Simulation summary

We ran r2SCAN meta-GGA on zinc-blende AlP in F-43m and found that its bulk modulus B is 91 GPa. Measurements on it find a bulk modulus of 95 GPa.

When Sr3Ru4Sn4 in I-43m is calculated with HSE06 hybrid DFT, the bulk modulus B is 90 GPa.

When IrCa6Sr2 in Fm-3m is calculated with DFT (PBEsol), the bulk modulus B is 17 GPa.

When Cd2Pb4Te5Se in C2/m is calculated with DFT (PBEsol), the bulk modulus B is 48 GPa.

We ran DFT (PBEsol) on Y3RhAl3Sn2 in P-62m and found that its bulk modulus B is 89 GPa.

We ran SevenNet-0+D3(BJ) (machine-learned potential) on Hf2SnSSe5 in Cm and found that its bulk modulus B is 30 GPa.

We ran DFT (PBEsol) on La3Ni2N3P2 in I4/mmm and found that its bulk modulus B is 157 GPa.

We ran MACE-MPA-0 (machine-learned potential) on ordered HgSe0.75S0.25 in Cm and found that its bulk modulus B is 41 GPa.